DFT results

With PBEsol, we obtain for Ag5 Au3 (Pm) (+1% uniaxial strain parallel to [100]) a longest distance from Au to its first shell of neighbours of 2.923 Å and a mean transverse strain of -0.392 %.

With HSE06@PBE, we obtain for GaAlAsSb (R3m) (+0.5% uniaxial strain along [0001]) a calculated band gap of 1.02 eV.

Calculations on Li2FeNi3O8 (R-3m) with optB88-vdW yield a density of states within about 0.4 eV of the Fermi level of 0.444 states/eV per atom and a largest spin moment on one atom of 1.248 μB.

Calculations on a sheet of CoNiO4 with rVV10+U yield an ionization potential of 8.67 eV.

With PBE, we obtain for L12 AuCu3 a lowest optical phonon at the zone centre (negative if imaginary) of 113.5 cm⁻¹.

Calculations on Au5 Sn1 (R32) (under biaxial strain of -1.5% in the (0001) plane) with PBEsol (remark: doubtful: the k-mesh, or the interpolation on it, may be too coarse) yield an energy relative to the unstrained cell of 5.477 meV/atom and a mean in-plane stress, positive in tension of -3.402 GPa.

Calculations on Ge1 O6 Zr2 (I4/mmm) with PBEsol yield a density of 6.250 g/cm³, a mean distance to the nearest neighbour of 2.149 Å, a lattice constant a of 3.528 Å, a lattice constant c of 14.99 Å and a mean distance from the Ge site to its 8 nearest neighbours of 2.128 Å.

Calculations on Si2 Sn1 (Cm) (+2.4% uniaxial strain parallel to [100]) with PBEsol yield a longest distance from Si to its first shell of neighbours of 2.595 Å and a mean transverse strain of -0.604 %.

With r2SCAN, we obtain for KBBF (KBe2BO3F2) (under biaxial strain of -0.75% in the (0001) plane) a hole mass (harmonic mean over directions) of 2.271 m_e.

With PBEsol, we obtain for RuCoAl2 (P4/mmm) a density of 7.224 g/cm³, a mean distance to the nearest neighbour of 2.505 Å, a lattice constant a of 2.913 Å, a lattice constant c of 5.795 Å and a mean distance from the Co site to its 8 nearest neighbours of 2.492 Å.

With LDA, we obtain for anti-K2NiF4-type Ca4P2O (remark: doubtful) a static dielectric constant of 28.3.

With PBEsol, we obtain for As1 K1 Mn1 (P4/nmm) a calculated band gap of 0.40 eV.

With r2SCAN+rVV10, we obtain for AlTaO4 (Cmmm) (remark: doubtful: it includes the strain energy of another functional's geometry) a formation energy of -3.25 eV per atom.

Calculations on C1 Hf2 N4 Ti3 (C2/m) with PBE yield a density of states within about 0.2 eV of the Fermi level of 0.352 states/eV per atom.

Calculations on anti-CdI2-type Ti2O (pressure: 2 GPa) with PBEsol yield a resistivity times mean free path, ρλ (in the basal plane) of 22.18 10⁻¹⁶ Ω m² and a resistivity times mean free path, ρλ (along c) of 10.52 10⁻¹⁶ Ω m².

Calculations on Sr2TiSnO6 (P4/mmm) (at 2 GPa) with PBEsol (remark: doubtful) yield a hole mass (harmonic mean over directions) of 1.062 m_e.